Computed values

Ag₂MgSiTe₄ (No. 82); derived from HSE06, and from the study of doping limits (r²SCAN, against HSE06's band edges); Fermi energy range ΔE_F between the two doping limits 0.58 eV